When a thin (001)-oriented layer of cerium monotelluride (roughly 12 Å in thickness, outermost Te sites occupied by P) is calculated with PBEsol, the density of states within about 0.2 eV of the Fermi energy is 3.632 states/eV per atom, the spin polarization P close to the Fermi level is 84.76 % and the largest on-site spin moment is 0.968 Bohr magnetons. When the (010) surface of In2O3 in Pbcn (5.5 Å film) is calculated with PBEsol, the surface energy σ is 1.35 J m-2.